DFT results

PET-OMAD-S (machine-learned potential) gives a two-dimensional (2D) nanosheet of ordered InSb₃Se₃Te₂.₅S₀.₅ an enthalpy of mixing from the two-dimensional end members InSb₃Se₃Te₃ and InSb₃Se₃S₃ of the same structure type of 13.14 meV/atom.
HSE06@PBE gives a neutral Si vacancy in SnSiC2 [P63mc] (32-atom cell) (remark: doubtful: the cell, or its vacuum, may be too small for this result) a calculated largest spacing between adjacent energy levels near the Fermi level of 1.337 eV and a calculated occupied-unoccupied gap of 1.337 eV.